Calculated properties

At the DFT-PBEsol level, LaYTa2O8 (lanthanum yttrium tantalum oxide) (P2) ((001) plane strained biaxially by +2.4%) shows a calculated Eg^dir of 4.116 eV.
At the hybrid DFT (HSE06) level, V6Sn2O (vanadium tin oxide) (Fm-3m) shows a calculated energy gap of 0.00 eV.
At the vdW-DF2 level, intermetallic Mg2Hf5Zr3Zn2 (Imm2) shows a formation enthalpy of -0.06 eV per atom.
At the PBEsol+SOC level, CrAg3Se4 (chromium silver selenide) (P-43m) shows a D(E) averaged from about 0.2 eV below to about 0.2 eV above EF of 0.527 states/eV per atom, a largest atomic spin magnetic moment of 1.639 μ_B and a largest single-atom μ_orb (magnitude) of 0.017 μ_B.